DFT results

Q: What does PBEsol+D3(BJ) give for the sodium barium strontium arsenide Na₂BaSrAs₂ in P-4m2 (remark: doubtful)?
A: The mean clamped-ion dielectric constant is 6.793 and the polarization-averaged long-wavelength refractive index is 2.606.

Task: estimate the PBEsol+D4 result for zinc-blende MgSe in F-43m.
Answer: mean clamped-ion dielectric constant 4.759, polarization-averaged long-wavelength refractive index 2.182 and optical birefringence (extraordinary minus ordinary) 0.000
When MgSe (phase not stated) is measured, the refractive index is 2.44 (at 589 nm). When MgSe (rock-salt, Fm-3m) is measured, the electronic permittivity is 5.95.